{"formula": "V_O with added N near the a-HfO2/a-In2O3 interface", "case": "distance from interface 1 into the amorphous HfO2: 5.4 Å", "xc": "TASK", "remark": "one site in one model; the defect moves or rebonds away from this site; includes a wider rearrangement of the stack; an unsure charge correction; the same calculation in HSE06 missed its lab check", "transition level above valence band of amorphous In2O3 (+4/+1) [eV]": 0.83}